DFT results

We ran hybrid DFT (HSE06) on a fluorine interstitial complexed with a hydrogen interstitial in indium gallium zinc oxide in P2/m (with its cations ordered, in its lowest form at each charge) (remark: not checked against measurements) and found that its change in formation energy at a hydrostatic volume change of -1.5% (charge 0) is 205 meV, its change in formation energy at a hydrostatic volume change of +1.5% (charge 0) is -208 meV, its change in formation energy at +2% biaxial strain in the (001) plane (charge 0) is -450 meV, its change in formation energy at -1% strain under uniaxial stress along [100] (charge 0) is 75 meV and its change in formation energy at +1% strain under uniaxial stress along [100] (charge 0) is -72 meV.
When a self-supporting film (orientation (100), thickness 1.79 nm) of nickel monosilicide in Pnma (28 atomic layers, both faces Si-terminated and cut 0.87 Å above the next Ni layer) is calculated with DFT (r2SCAN), the relaxed interlayer spacing (layers 1 and 2 from the top) is 0.811 Å, the relaxed interlayer spacing (layers 2 and 3 from the top) is 0.071 Å and the relaxed interlayer spacing (layers 3 and 4 from the top) is 0.771 Å.
When the gas-phase dissociative ionization e⁻ + SnH3Me → SnH3⁺ + CH3 + 2 e⁻ is calculated with r2SCAN-D4//ωB97X-D3(BJ) (remark: not checked against measurements), the thermochemical threshold energy at 0 K is 10.40 eV.
When a beryllium interstitial in 4H-carborundum (in the lowest form on its migration path) is calculated with DFT (PBEsol) (remark: not checked against measurements), the lowest principal value of the elastic dipole (positive if it expands the crystal) (charge +2, Fermi level at the valence band top) is -1.7 eV, the middle principal value of the elastic dipole (positive if it expands the crystal) (charge +2, Fermi level at the valence band top) is 7.8 eV and the highest principal value of the elastic dipole (positive if it expands the crystal) (charge +2, Fermi level at the valence band top) is 7.8 eV.